DFT results

* B3N2As (space group Imm2): GGA-PBE formation enthalpy -0.21 eV per atom
* ScMn2Sb2 (space group No. 164), +2.4% (0001) biaxial strain: r²SCAN D(E) averaged from about 0.2 eV below to about 0.2 eV above EF 0.608 states/eV per atom, maximum site-projected spin moment 3.889 Bohr magnetons
* ordered Ge0.2Sn0.8 (space group No. 166), uniaxial [010] strain of +2.4%, laterally clamped: GGA-PBEsol mean NN distance 2.736 Å, shortest Sn nearest-neighbour distance 2.663 Å, maximum distance from Sn to its first-shell neighbors 2.848 Å
* Sn3Sb2Te6 (space group No. 12): GGA-PBEsol D(E) averaged from about 0.4 eV below to about 0.4 eV above EF 0.345 states/eV per atom
* ordered GeS0.125Se0.875 (space group No. 6): rev-vdW-DF2 average volume per atom 23.1 A^3/atom
* YInSi2O7 (space group C2): GGA-PBEsol (remark: doubtful: it includes the strain energy of another functional's geometry) formation enthalpy -2.77 eV per atom
* infinite-layer CaCoO2 (space group No. 123), [100] axis strained uniaxially by +0.8%: GGA-PBE length of lattice vector c 3.233 Å, ρ_calc 4.602 g/cm³, mean NN distance 2.055 Å, shortest Ca nearest-neighbour distance 2.495 Å, maximum distance from Ca to its first-shell neighbors 2.513 Å, average transverse strain -0.285 %
* IrNiGeSi (space group Pmc21), -1% uniaxial strain along [010]: BLYP D(E) averaged from about 0.2 eV below to about 0.2 eV above EF 0.336 states/eV per atom
* TaNbO5 (space group No. 6), [100] axis strained uniaxially by +2%: GGA-PBEsol E(ε) − E(0) 3.757 meV per atom, uniaxial stress σ (positive in tension) 4.442 GPa
* BiVTe3, isolated sheet: r2SCAN+D3(BJ) (remark: doubtful) ionization potential 4.70 eV
* PdZnAl4 (space group No. 97): LDA D(E) averaged from about 0.2 eV below to about 0.2 eV above EF 0.365 states/eV per atom
* ordered Ge0.25Si0.75O2 (space group No. 12), -0.5% (100) biaxial strain: rigid-ion Morse (force field) average volume per atom 8.6 A^3/atom